{"formula": "FeCoHfSi2", "sg": "I-4m2", "case": "neutral Si-on-Co antisite, 25-atom cell", "xc": "r2SCAN", "average outward displacement of the defect's nearest neighbors [Å]": 0.128, "displacement d_max of the most displaced host atom [Å]": 0.134}
{"formula": "Cl5InLa4", "sg": "C2/m, monoclinic", "case": "Va_La^{×} center (next to 5 Cl and 1 In), 30-atom cell", "xc": "r2SCAN", "average outward displacement of the defect's nearest neighbors [Å]": 0.215, "displacement d_max of the most displaced host atom [Å]": 0.902}
{"formula": "In3Ga3PAs5", "sg": "Pm", "case": "neutral As vacancy (site 2 of 5), 24-atom cell", "xc": "r2SCAN", "average outward displacement of the defect's nearest neighbors [Å]": -0.180, "displacement d_max of the most displaced host atom [Å]": 0.714}
{"formula": "MoTaW2", "sg": "Immm, orthorhombic", "case": "Va_Ta^{×} center, 36-atom cell", "xc": "r2SCAN", "average outward displacement of the defect's nearest neighbors [Å]": -0.042, "displacement d_max of the most displaced host atom [Å]": 0.046}
{"formula": "N6NbTiZr4", "sg": "P3m1, trigonal", "case": "Va_N^{×} center (site 6 of 6), 48-atom cell", "xc": "r2SCAN", "average outward displacement of the defect's nearest neighbors [Å]": 0.035, "displacement d_max of the most displaced host atom [Å]": 0.125}
{"formula": "Cd3HgZnS5", "sg": "P1", "case": "neutral Cd vacancy (site 3 of 3), 30-atom cell", "xc": "r2SCAN", "average outward displacement of the defect's nearest neighbors [Å]": -0.115, "displacement d_max of the most displaced host atom [Å]": 0.191}
{"formula": "ordered Rb0.5K0.5PbAs", "sg": "P3m1, trigonal", "case": "Va_K^{×} center, 24-atom cell", "xc": "r2SCAN", "average outward displacement of the defect's nearest neighbors [Å]": -0.003, "displacement d_max of the most displaced host atom [Å]": 0.052}
{"formula": "CCrFe2Ga", "sg": "P4/mmm, tetragonal", "case": "Fe_Cr^{×} center, 30-atom cell", "xc": "r2SCAN", "average outward displacement of the defect's nearest neighbors [Å]": -0.062, "displacement d_max of the most displaced host atom [Å]": 0.080}